* clean RuAl(110), surface Ru atom (bonded to H, 6 Al and 4 Ru, and to C of the adsorbate; 0.2 Å above the adsorbate-free surface's top heavy atom; one of 2 alike) beside reacted CoCp2 (split into C10H8Co (on Ru) and 2 × H (on Ru)), adsorbed at an areal density of 1.00/nm²: r2SCAN ΔSCF on r2SCAN+rVV10 geometries (remark: its lab check passed, but had no case like this; other products may be lower) XPS chemical shift of Ru 3d5/2 from the substrate component 0.45 eV, Ru 3d5/2 CLS in the initial-state approximation, relative to the substrate peak 0.47 eV, Ru 3d5/2 final-state shift vs. the substrate line -0.02 eV
* low-cristobalite SiO2 (101) facet terminated by single silanols at 4.9/nm², Ru atom (in C2HO3Ru; bonded to 2 C and O, and to 2 O of the surface) of the adsorbed product of the step O-Ru(C5H5)(CO)2* + H2O → O-Ru(OH)(CO)2* + CpH (earlier: RuCpEt(CO)2 binds at O-H and loses Et as C2H6), adsorbed at an areal density of 0.61/nm²: PBEsol ΔSCF on r2SCAN+rVV10 geometries (remark: not checked against measurements; the product may have lower forms; less sure for a transition metal in a compound) core-level Ru 3d5/2 binding-energy shift (relative to Ru bonded to 8 C in gaseous RuCpEt(CO)2) 1.97 eV
* bare W(110) surface, Ru atom (bonded to 6 C, and to 3 W of the surface) of intact adsorbed RuCp2, adsorbed at an areal density of 0.88/nm²: RPBE ΔSCF on r2SCAN+rVV10 geometries (remark: not checked against measurements; partly dissociated, with a bond stretched by over 18%; less sure for a transition metal in a compound) core-level Ru 3d5/2 binding-energy shift (relative to Ru bonded to 10 C in gaseous RuCp2, after adding the adsorbate-free surface's work function) -0.99 eV